At the DFT-HSE06 level, Se on N's site in β-Si3N4 [P63/m] (on the N site with 3 Si neighbours at a mean 1.73 Å, net spin 0 μB at charge +1 and 1 μB at charge 0, in a metastable form at charge +1) (remark: one charge is never the lowest (negative U)) shows a (+/0) thermodynamic transition level above the valence band edge of 3.91 eV and a (+/0) thermodynamic transition level below the conduction band edge of 1.85 eV. At the DFT-r2SCAN level, a Zn atom (neighbours O at 1.95, 1.97, 1.98 and 2.00 Å; nearest metal Zn at 2.64 Å) in amorphous In-Ga-Zn oxide (In:Ga:Zn = 1:1:2) (defect-free, quenched sample 6) (remark: not checked against measurements; a learned potential made the glass) shows an initial-state ΔBE(Zn 1s) vs. the Zn mean in the defect-free film of -0.32 eV. According to ωB97M-V/SMD//B3LYP-D4, the aqueous cleavage of the Si-F bond of Si(OSiH3)3-F (a cluster model of fluorinated SiO2) by water (pure water, 3 explicit water molecules added, via the associative pathway) (remark: this method missed its lab check) has a third-intermediate (adduct) electronic energy relative to the reactants at infinite separation of -11.0 kJ/mol, an electronic energy of the fourth transition state relative to the separated reactants (Si-F breaks and 2 H transfers) of 5.8 kJ/mol and an electronic energy change from the isolated reactants to the product complex of -15.2 kJ/mol. At the transition-state theory on RPBE with rev-vdW-DF2's prefactor level, an isolated Al atom on pristine W2N(001) (tetragonal, prototype β-Mo2N) (remark: the same calculation in r2SCAN+rVV10 missed its lab check on barriers; the surface is metastable, as it has a lower form) shows a single-path hopping rate in the most favourable direction at 25 °C of 0.00081 s⁻¹, a single-path hopping rate in the most favourable direction at 100 °C of 1.3 s⁻¹, a single-path hopping rate in the most favourable direction at 250 °C of 5700 s⁻¹ and a single-path hopping rate in the most favourable direction at 400 °C of 600000 s⁻¹. At the ωB97M-V//ωB97X-D3(BJ) level, gaseous GePhCl2 (name: dichloro(phenyl)germanium) (remark: not checked against measurements) shows an adiabatic IP of 7.21 eV. According to r2SCAN+rVV10, the removal of one surface atom as CuO(g) on initially unpassivated copper (111) surface with oxygen adsorbed to an areal density of 9.1 atoms/nm² (lateral cell area of 0.66 nm²) (remark: not checked against measurements; a rebuilt layer, which a real surface needn't reach; an upper bound) has a ΔE_rem (minimum over sites found, any ligands supplied by the surface) of 5.42 eV. According to a mean-field microkinetic model on optB88-vdW//rev-vdW-DF2 (worse than guessing on published processes), thermal ALD of Mo on Mo(110) from MoO2I2, then H2O (doses: 10 Pa for 2 s then 100 Pa for 10 s, with 5 s purges) (remark: this model missed its lab check; saturation is unsure, as dense layers rebuild the surface; no growth of Mo, with solid MoO2 favoured; that may be false, as this functional puts deposition too far uphill) has a net Mo GPC at 100 °C of 0.00 atoms/nm², a net Mo GPC at 200 °C of 0.00 atoms/nm², a net Mo GPC at 300 °C of 0.00 atoms/nm² and a net Mo GPC at 400 °C of 0.00 atoms/nm². At the RPBE level, N at the Σ13 (31-40)[0001] STGB in hcp Ru (1 solute atom per 0.83 nm²) (remark: only its sign in r2SCAN was checked against measurements; the host has moments that may be an artifact) shows a change in Griffith work of interfacial separation per solute atom (Rice-Wang, negative if embrittling), solute kept at the site where cleavage finds it of -1.21 eV. At the r2SCAN on HSE06 geometries level, the Si_Hf defect in ordered Hf0.5Zr0.5O2 [Pc] (polar orthorhombic phase, Hf and Zr in alternate (001) planes, charge +1, spin 1/2, about C1 symmetry, nucleus: O with 1 Hf at 2.04 Å, 1 Zr at 2.14 Å and 1 O at 2.31 Å, with the most spin) shows a ¹⁷O nuclear quadrupole coupling e²Qq/h of -10.9 MHz and a Voronoi spin population of the atom of 0.669 electrons. According to LC-ωPBE-D3(BJ)/SMD//B3LYP-D4, the aqueous cleavage of the Si-H bond of Si(OSiH3)(SiH3)(OH)-H (a cluster model of silicon with oxygen) by F⁻ (1 M etchant, 3 more waters treated explicitly, associative channel) (remark: this method missed its lab check) has a free energy of activation ΔG_act (25 °C, max. rise from reactants or any prior minimum) of 76.1 kJ/mol and a decadic logarithm of the Eyring–Polanyi rate per bond in s⁻¹ at 25 °C with etchant at 1 mol dm⁻³ of -0.5. According to PBEsol ΔSCF on HSE06 geometries, an O atom (bonded to 1 Al at 1.82 Å and 2 Hf at 2.07 to 2.17 Å; 1.6 Å from the defect's centre; 1.3 Å into the amorphous HfO2 from the interface) at an O vacancy (charge +1; spin moment 1 μB; 1.7 Å into the amorphous HfO2 from the interface) in a stack of amorphous Al2O3 capped with amorphous HfO2 (remark: atoms' shifts narrowly missed their lab check; one small model of the interface; the mean of any spin-split line; includes a wider rearrangement of the stack; the carrier is trapped on other atoms nearby) has an O 1s chemical shift from the average binding energy in the bulk-like region of the amorphous HfO2 in the absence of the defect of 0.36 eV. According to r2SCAN+rVV10, Ti-substituted Pca2₁ ZrO2, 6.25% of cation sites (in-plane lattice fixed to the polar phase's (111) plane at 0% biaxial strain, most stable orientation of this phase, one Zr30Ti2O64 special quasirandom structure) has an effective CN of Ti of 5.7, an average bond length of Ti of 2.006 Å, an effective CN of Zr of 6.7, an average bond length of Zr of 2.143 Å, an effective CN of O of 3.4 and an average bond length of O of 2.131 Å. At the rev-vdW-DF2//r2SCAN+rVV10 level, the reaction MoO2Cl2 → MoO2Cl* + Cl* on bare (111) face of iridium (lateral cell area: 1.02 nm²) (remark: not checked against measurements) shows a final-state energy with products adsorbed, relative to reactants at infinite separation of -1.99 eV. According to DFT-PBEsol, cleavage along a (110) plane doped with Cu at Fe sites in iron (Fe) [Im-3m] (1 Cu per 4 primitive in-plane unit cells (planar density 4.55 × 10¹⁴ cm⁻²), electrically neutral cell, fracture plane between layers initially 1.97 Å apart) has a largest magnetic moment on any atom after rigid separation by 0.25 Å of 2.36 Bohr magnetons, a largest magnetic moment on any atom after rigid separation by 0.45 Å of 2.47 Bohr magnetons, a largest magnetic moment on any atom after rigid separation by 0.55 Å of 2.52 Bohr magnetons, a largest magnetic moment on any atom after rigid separation by 0.65 Å of 2.56 Bohr magnetons, a largest magnetic moment on any atom after rigid separation by 0.9 Å of 2.62 Bohr magnetons and a largest magnetic moment on any atom after rigid separation by 1.4 Å of 2.66 Bohr magnetons. At the r2SCAN+rVV10 level, the reaction C4H7O* → C3H7* + CO* at a full inhibitor layer of butanal (bound by butanal → C4H7O* + H*; 3.8 per nm²) on clean C54-TiSi2(001) (lateral cell area: 1.57 nm²) (remark: the slab has a lower form) shows a C-C separation in the transition state, bond broken in the reaction of 2.30 Å, a lower bound on the magnitude of the imaginary vibrational frequency at the transition state of 353 1/cm and a zero-point energy change from the reactant state to the transition state of -0.07 eV. According to PBE0-D3(BJ)//ωB97X-D3(BJ), the gas-phase ion-pair formation e⁻ + SiMe(OH) → Si(OH)⁺ + CH3⁻ + e⁻ (remark: not checked against measurements) has a thermodynamic threshold energy at 0 K of 9.92 eV. According to HSE06-D3//r2SCAN+rVV10, trisilylamine adsorbed on a free monolayer of MoS2, with one top S in 16 missing (coverage 0.72 per nm², intact) (remark: not checked against measurements) has an Ead (negative values indicate attraction to the surface) of -0.84 eV. At the DFT-r2SCAN level, a Zn atom (bonded to 4 O; 3.45 Å from the defect) at an O vacancy (charge +2; the missing O was bonded to 2 In and 2 Zn; nearest metals Zn at 2.1 Å, In at 2.4 Å, In at 2.5 Å, Zn at 2.5 Å and In at 3.2 Å) in amorphous In-Ga-Zn oxide (In:Ga:Zn = 3:1:2) (remark: such values missed their lab check; a learned potential made the glass) shows a QCC C_Q for Zn-67 of 22.6 MHz and an EFG asymmetry parameter η of 0.63. At the DFT-r2SCAN level, N_O-H complex near the a-HfO2/a-InGaZn4O7 interface (a-InGaZn4O7 side of interface 1, d = 2.7 Å) (remark: one site in one model; shallow levels aren't counted; the passivant doesn't stay bonded at the defect; includes a wider rearrangement of the stack) shows an energetically favored charge state with the Fermi level at the top of the valence band of amorphous InGaZn4O7 of 4 e and a stable charge state with the Fermi level at the conduction band minimum of a-InGaZn4O7 of 0.00 e. At the PBE0-D3(BJ) level, the gas-phase reaction Sc(iBu)3 → Sc(iBu)2 + iBu (remark: not checked against measurements) shows a BDE at 298 K of 283.9 kJ/mol and a ΔS(298 K, 1 bar) for the reaction of 201 J/(mol K). At the DFT-PBEsol level, RP-phase Sr2TiO4 with 2 Sn_Ti per 4 f.u. (lowest arrangement found, stress-free, space group P21/c, the ideal Ruddlesden-Popper cell's axes a ≤ b) (remark: the same calculation in PBEsol on the r2SCAN+rVV10 structure missed its lab check) shows a high-frequency dielectric constant along a of 4.39, an electronic dielectric constant ε∞ along b of 4.39 and an electronic (ion-clamped) permittivity along c of 4.40. At the PBE0-D3(BJ)//ωB97X-D3(BJ) level, gaseous Nb(SH)2 (name: bis(sulfanyl)niobium) (remark: the doublet is spin-contaminated, so the true gap may differ much) shows a doublet–quartet electronic energy gap (ED − EQ) of 0.45 eV. At the RPBE + defect scattering theory level, off-center N_Ni in nickel monoaluminide (NiAl) [Pm-3m] (remark: not checked against measurements) shows a residual resistivity increase per at.% of defects, dilute limit of 13.4 μΩ cm per at.%. At the RPBE//rev-vdW-DF2 level, the elementary step CCO* → C2* + O* on O-covered Rh(111) with 7.9 preadsorbed O atoms per nm² (simulation cell of 1.01 nm² in the surface plane) (remark: not checked against measurements; the layer rearranges into a higher form than its reference, and a lower one may exist; the search may have missed a lower arrangement of the layer) shows a reaction energy E_rxn, non-interacting separate adsorbates of 3.26 eV.